| compound | symmetry | case | theory | result | measured |
|---|---|---|---|---|---|
| Al$_{3}$Co$_{4}$Si$_{4}$ | No. 217 | at the lattice parameters of Mg$_{3}$Co$_{4}$Si$_{4}$ | MS2 | average DOS within approximately ±0.4 eV of the Fermi level 0.408 states/eV per atom | - |
| FeCo$_{2}$Ni$_{5}$ | No. 10 | - | PBEsol+SOC | average DOS within approximately ±0.4 eV of the Fermi level 1.186 states/eV per atom; maximum local spin moment 2.639 μ_B; magnitude of the largest atomic orbital magnetic moment 0.077 μ_B | - |
| L12-ordered PtFe$_{3}$ | - | - | GGA-PBEsol | average DOS within approximately ±0.4 eV of the Fermi level 1.244 states/eV per atom; DOS spin polarization near E$_{F}$ -26.65 %; max. Γ phonon freq. (computed cell) 297.1 1/cm; maximum local spin moment 2.643 μ_B | ordered moment = 2.7 μB (ordered fcc, for Fe) |
| Lu2ScSn3O6 | C2/m | - | HSE06 hybrid DFT | average DOS within approximately ±0.4 eV of the Fermi level 0.111 states/eV per atom; max. Γ phonon freq. (computed cell) 583.2 1/cm; energy of mixing ΔE$_{mix}$ (reference states: ScSnO$_{2}$ and LuSnO$_{2}$, both in space group R-3m) 3.629 meV per atom | - |
| Mo$_{2}$Ru | No. 227 | - | HSE12s | average DOS within approximately ±0.4 eV of the Fermi level 0.565 states/eV per atom; max. Γ phonon freq. (computed cell) 378.1 1/cm | - |
| Hf3SnS8 | P-3m1 | - | rVV10 | average DOS within approximately ±0.4 eV of the Fermi level 0.150 states/eV per atom; energy of mixing ΔE$_{mix}$ (reference states: HfS$_{2}$ and SnS$_{2}$, both in space group P-3m1) 43.84 meV per atom | - |
| RhAu | P4/mmm | - | r2SCAN meta-GGA | average DOS within approximately ±0.4 eV of the Fermi level 0.989 states/eV per atom; DOS spin polarization near E$_{F}$ -44.61 %; maximum local spin moment 1.051 μ_B; alloy formation energy referenced to the Fm-3m phases of gold and rhodium 211.5 meV per atom | - |
| AuCu$_{4}$Sn$_{3}$ | No. 25 | - | MS-B86bl | average DOS within approximately ±0.4 eV of the Fermi level 0.390 states/eV per atom | - |
| TiPdZn$_{2}$ | No. 44 | - | AM05 | average DOS within approximately ±0.4 eV of the Fermi level 0.492 states/eV per atom | - |
| Ti$_{4}$FeZn | No. 123 | - | HSE06 hybrid DFT | average DOS within approximately ±0.4 eV of the Fermi level 0.492 states/eV per atom | - |
| ordered ScZr$_{0.5}$Ti$_{0.5}$Ag$_{4}$ | No. 139 | - | AM05 | average DOS within approximately ±0.4 eV of the Fermi level 0.515 states/eV per atom; DOS spin polarization near E$_{F}$ 8.11 %; maximum local spin moment 0.587 μ_B | - |
| Ti$_{3}$Nb$_{2}$Pd | No. 123 | - | r2SCAN meta-GGA | average DOS within approximately ±0.4 eV of the Fermi level 1.239 states/eV per atom | - |